First-principles data

formula, symmetry, case, functional, remark, NQCC of ¹¹⁵In [MHz]
bixbyite In₂O₃, Ia3̄, "C(O)-F(O), charge 0, spin 1/2, about C1 symmetry, nucleus: In with 4 O at 2.11 to 2.23 Å and 1 C at 2.17 Å, 2.17 Å from the atom with the most spin", PBEsol on HSE06 geometries, "this charge is never the stable one; the sign means little, as η is near 1", -326